First-principles data

We ran HSE on an O atom (bonded to 1 Ga at 1.87 Å and 2 In at 2.07 to 2.22 Å; 3.4 Å from the defect's centre; 3.1 Å into the amorphous In3GaZn2O8 from the interface) at an O vacancy with added 2 H (charge +2; 1.3 Å into the amorphous In3GaZn2O8 from the interface) in a stack of a-HfO$_{2}$-coated a-In$_{3}$GaZn$_{2}$O$_{8}$ (remark: one small model of the interface) and found that its q$_{IAO}$(O) in the ground state is -0.82 e.
We ran PBE0-D3(BJ)//ωB97X-D3(BJ) on the reactant complex of the gas-phase oxidative addition IrCp + CH3OH → IrH(CH3O)Cp (triplet spin state) (remark: not checked against measurements; strong spin-orbit coupling is left out) and found that its relative enthalpy at 298 K (vs. separated reactants) is -103.8 kJ/mol.
We ran PBEsol on HSE06 geometries on Ta$_{Ga}$ in hexagonal gallium nitride (charge +1, spin 1/2, about Cs symmetry, nucleus: Ga with 4 N at 1.94 to 1.98 Å, 3.28 Å from the atom with the most spin, mean of 2 alike) (remark: rough, as it's sensitive to the k-mesh; the isotropic part lacks core polarization) and found that its ⁶⁹Ga isotropic hyperfine coupling is 80.8 MHz and its b(⁶⁹Ga) (axial hf term, A∥ = a + 2b) is 2.00 MHz.
We ran HISS on Fe$_{i}$ in sapphire (alumina) (spin state with total moment 2 μB for defect charge +2 and 3 μB for defect charge +1, metastable form of the defect at charge +2) (remark: a lower electronic state was found; such values missed their lab check) and found that its ΔE$_{rel}$ at q = +2, initial geometry q = +1 is 1.55 eV, its S (q = +2, from the q = +1 geometry) is 19, its effective vibrational energy ħΩ of the charge +2 state along the +2/+1 configuration coordinate is 77 meV, its ΔE$_{rel}$ at q = +1, initial geometry q = +2 is 1.61 eV, its S (q = +1, from the q = +2 geometry) is 19 and its effective vibrational energy ħΩ of the charge +1 state along the +2/+1 configuration coordinate is 77 meV.
We ran PBEsol on HSE06 geometries on Fe on Ga's site next to S on O's site in beta-Ga2O3 (space group C2/m) (charge 0, spin 5/2, on the O site with 3 Ga at a mean 1.91 Å and the Ga site with 6 O at a mean 2.00 Å, about C1 symmetry) and found that its total iron spin population is 3.98 electrons, its total gallium spin population is 0.08 electrons, its total oxygen spin population is 0.77 electrons and its total sulfur spin population is 0.17 electrons.
When a hydroxyl's H at interstitial H (charge +1) in In-Ga-Zn oxide (amorphous, 2:1:3 metal atomic ratio) is calculated with r²SCAN (remark: such values missed their lab check, which had only other elements; a learned potential made the glass; some sites include a lasting rearrangement of the glass), the magnitude of the ²H NQCC C_Q, 29-site average is 0.231 MHz, the ²H nuclear quadrupole coupling constant C_Q (absolute value, minimum over 29 sites) is 0.122 MHz, the ²H C_Q magnitude (max. of 29 sites) is 0.308 MHz, the 1σ spread in the magnitude of C_Q(²H) across 29 sites is 0.049 MHz, the ²H C_Q magnitude (mean of the 8 sites on O bonded to 2 In and 1 Zn) is 0.228 MHz and the site-averaged ²H quadrupolar coupling magnitude abs(C_Q) over 3 sites with the host O bonded to 3 In is 0.251 MHz.
When the aqueous cleavage of the Si-O bond of Si(OH)3-OPO(OH)2 (a cluster model of phosphosilicate glass) by OH⁻ with N(CH3)4⁺ (3 additional explicit water molecules, 1 M preassociated etchant, alternative associative pathway, not the lowest path found) is calculated with LC-ωPBE-D3(BJ)/SMD//B3LYP-D4 (remark: this method missed its lab check), the largest free energy barrier at 25 °C measured from the reactants or any preceding minimum is 51.6 kJ/mol.
We ran HSE06 ΔSCF on r²SCAN+rVV10 geometries on a C atom (in a molecule with no bond to the surface; bonded to 2 H and 2 C; one of 2 alike) of intact adsorbed BuPO3H2 on amorphous SiO$_{2}$ surface at a coverage of 4.1 Si-CH$_{3}$ groups per nm² (surface coverage 0.69 nm⁻²) (remark: not checked against measurements; one small patch, and a learned potential made the glass) and found that its core-level C 1s binding-energy shift (relative to C bonded to 2 H and 2 C in gaseous BuPO3H2, a mean over 2 such atoms) is -0.93 eV.
When an antipolar Pbca Hf$_{0.5}$Zr$_{0.5}$O$_{2}$ (001) slab in vacuum (6 cation layers) (indexed on a 10.0 × 5.2 × 5.1 Å cell, Hf and Zr in alternate planes, bare, doped with 1 Si for Hf per 53 Å² cell, dopants in the outermost cation layer) is calculated with PBEsol on r²SCAN+rVV10 geometries (remark: the same calculation in r2SCAN+rVV10 missed its lab check), the silicon segregation energy ΔE$_{seg}$ (zero at the film center, negative = more stable) is -2.262 eV per Si.
We ran r²SCAN on Sb at the coincidence interface of Mo(110) with bcc Ta(110) (one solute atom per 0.63 nm², matched at 9:8 surface cells, rotated by 19.5°, Ta strained by 1.1% and 1.1%) (remark: not checked against measurements; an idealized interface, with no sites tried inside the Ta; an atom of the conductor has entered the other material) and found that its free-surface segregation energy of a solute from a substitutional site in bulk Mo to the Mo fracture surface (negative if bound) is -3.82 eV.
When vanadium at the Si position in zinc-blende SiGe (an ordered alloy, charge -1, spin 1, about Td symmetry, nucleus: Si with 4 Ge at 2.39 to 2.41 Å, 3.94 Å from the atom with the most spin, mean of 12 alike) is calculated with r²SCAN on HSE06 geometries (remark: the isotropic part lacks core polarization), the isotropic ²⁹Si hyperfine parameter A$_{iso}$ is -12.2 MHz and the silicon-29 dipolar hyperfine coupling constant (A∥ − A$_{iso}$)/2 is -0.33 MHz.
When F trapped at a vacancy in Pd (space group Fm-3m) (F next to 12 Pd) is calculated with r²SCAN (remark: run without spin, though r2SCAN would give the crystal moments), the lowest of the three local vibrational mode energies of F (host atoms fixed) is 10 meV, the F LVM energy (middle of 3 modes, fixed host) is 10 meV and the highest of the three localised-mode energies of fluorine (frozen host) is 16 meV.
We ran PW6B95-D3(BJ)//ωB97X-D3(BJ) on the product complex of the gas-phase ligand exchange Ir(hfac)(CO)2 + SiH2Cl2 → IrCl(CO)2 + SiH2ClOC(CF3)(CHC(CF3)(O)) (singlet; hfac: hexafluoroacetylacetonate) (remark: not checked against measurements) and found that its relative enthalpy at 298 K (vs. separated reactants) is 8.4 kJ/mol.
When N$_{O}$–Ta$_{Hf}$ in HZO (HfZrO$_{4}$) (space group Pc, monoclinic) (polar orthorhombic phase, Hf and Zr in alternate (001) planes, charge -1, spin 1/2, on the O site with 2 Hf and 2 Zr at a mean 2.19 Å, about C1 symmetry, nucleus: O with 1 Ta at 2.07 Å, 1 Zr at 2.13 Å and 1 Hf at 2.15 Å, 2.07 Å from the atom with the most spin) is calculated with PBEsol on HSE06 geometries, the isotropic hyperfine interaction with the oxygen-17 nucleus is 3.38 MHz, the ¹⁷O anisotropic hfi parameter (A∥ − a)/2 is -2.03 MHz, the ¹⁷O NQCC is 2.06 MHz and the net unpaired spin inside the atomic Voronoi polyhedron is 0.028 electrons.
We ran HSE06 ΔSCF on r²SCAN+rVV10 geometries on a Cl atom (bonded to 2 F, and to O of the surface) of intact adsorbed ClF3 on hydroxyl-covered anatase TiO$_{2}$(001) with a terminal OH density of 4.7 × 10¹⁴ cm⁻² (surface coverage 0.78 nm⁻²) (remark: its lab check passed, but had no case like this; the real surface's full reconstruction is left out; partly dissociated, with a bond stretched by over 18%; less sure, as electrons probably drifted into a level that the hole pulls down; functionals disagree widely) and found that its Cl 2p3/2 BE (vs. E$_{vac}$ of the adsorbate-free surface, one-point calibration to experiment) is 209.73 eV.
When a polar Pca2_1 HfO$_{2}$(001) slab between the Hf faces of two HfN(111) electrodes shorted together (t$_{FE}$ = 8 cation layers, B1-HfN strained to the FE lattice, abrupt monodomain model, P vs. cubic fluorite) is calculated with r²SCAN+rVV10 (remark: not checked against measurements), the mean out-of-plane polar shift between the cation and anion sublattices in the bulk is 0.29 Å.